Calculated properties

compound  space group  functional  result
Al2AuMg3Y3  P-62m  r2SCAN  permittivity at 633 nm (ε1) -8.4; permittivity at 633 nm (ε2) 22
PaAgCsS3  Cmcm  r²SCAN+rVV10  mean Bader charge (Cs) 0.82 e; mean Bader charge (Ag) 0.28 e; mean Bader charge (Pa) 2.21 e; mean Bader charge (S) -1.10 e
Pd2Ni2Ti2ZrAs4  Pm  r2SCAN  elastic constant (C44) 61.2 GPa; elastic constant (C55) 57.1 GPa; elastic constant (C66) 74.7 GPa; elastic constant (C15) 3.6 GPa; elastic constant (C25) -0.7 GPa; elastic constant (C35) -6.9 GPa
AuKPSe2S  C2/m  r²SCAN+rVV10 shifted to the HSE06 gap  refractive index at 589 nm (at 10° from a) 2.51; refractive index at 589 nm (nearly perpendicular to the ab plane) 2.66; refractive index at 589 nm (along b) 2.98
Pd12HfMg3  P4/mmm  r2SCAN  resistivity times mean free path along worst axis 19.5 ×10⁻¹⁶ Ω m²
CoLa2N3  Immm  r2SCAN  net moment 0.35 μB per atom
Zn2MnPN4  I-42m  r2SCAN  bulk over shear modulus 2.01; longitudinal sound speed 7.69 km/s; transverse sound speed 4.21 km/s; mean sound speed 4.69 km/s; Debye temperature 634 K; minimum lattice thermal conductivity 1.8 W/(m K)
GaMo2Ti  Ama2  r2SCAN  plasma frequency 3.03 eV; rms Fermi velocity 2.37 ×10⁵ m/s; resistivity times mean free path 13.9 ×10⁻¹⁶ Ω m²; lowest plasma frequency 2.80 eV; highest plasma frequency 3.36 eV; resistivity times mean free path along best axis 11.2 ×10⁻¹⁶ Ω m²